## monoclinic CuV2 (P2_1/m)
r²SCAN results
logarithmic volume derivative of the magnetic moment: 4.09
bulk modulus of elasticity: 160 GPa

## orthorhombic PtRuFeTa (Pmmm)
r²SCAN results
Ta atomic magnetic moment μ(Ta): -0.28 Bohr magnetons
Fe atomic magnetic moment μ(Fe): 2.84 Bohr magnetons
Ru atomic magnetic moment μ(Ru): 0.33 Bohr magnetons
Pt atomic magnetic moment μ(Pt): 0.08 Bohr magnetons

## tetragonal Zn3Cu4Ti (P4/mmm)
r²SCAN results
average volume per atom: 12.9 Å³ per atom

## orthorhombic Bi2Y3Te (Immm)
r2SCAN+rVV10 results
Bader partial charge averaged over Y sites: 1.69 e
Bader partial charge averaged over Bi sites: -1.78 e
Bader partial charge averaged over Te sites: -1.52 e

## rhombohedral CoAgS2 (R-3m)
HSE results
calculated smallest valence-to-conduction band separation at the same k-point: 2.50 eV
calculated fundamental gap including spin–orbit effects: 1.23 eV

## orthorhombic Nb5B6 (Cmmm)
r²SCAN results
mean Bader basin volume V_Bader of Nb: 12.6 Å3
mean Bader basin volume V_Bader of B: 9.3 Å3

## CsHTe (Amm2)
HSE results
calculated smallest valence-to-conduction band separation at the same k-point: 1.63 eV
calculated fundamental gap including spin–orbit effects: 1.12 eV
calculated direct gap E_g,dir with spin-orbit coupling included: 1.43 eV

## cubic HfCa6O8 (Fm-3m)
r2SCAN shifted to the HSE06 gap results
direct-transition absorption onset at α = 10 × 10⁴ cm⁻¹: 6.35 eV
α at 589 nm (direct transitions only): 0.00 per μm
photovoltaic efficiency limit of a 0.5 μm film from direct optical transitions: 0.0 %

## tetragonal In2GeTe4 (I-42m)
HSE results
calculated smallest valence-to-conduction band separation at the same k-point: 1.39 eV
calculated fundamental gap including spin–orbit effects: 0.28 eV
calculated direct gap E_g,dir with spin-orbit coupling included: 1.21 eV

## orthorhombic Zn8AuIr2 (Cmmm)
r²SCAN results
C_abs/V of a small sphere in water (400–700 nm): 19 μm²/μm³
C_abs/V of a small sphere in water (700–1350 nm): 4.5 μm²/μm³

## trigonal CaBa3Sb2O6 (P-3m1)
r²SCAN results
calculated energy band gap: 0.00 eV

## trigonal InErCaCl6 (P-31c)
r2SCAN+rVV10 results
remark: 4f levels left out
E_above_hull: 29 meV/atom
ρ_calc: 3.23 g/cm3